Calculated properties

| Formula | Space group | System | Method | Refractive index at 480 nm (for photon energies below the direct gap) | Double refraction at 480 nm (if that is longer than the direct-gap wavelength) |
|---|---|---|---|---|---|
| ZnHfWO<sub>6</sub> (zinc hafnium tungsten oxide) | Pbcn | gap: HSE06, wavelength: 480, thickness: 500 | r2SCAN with independent particles and HSE06's gap, at 480 nm | 2.22 | 0.118 |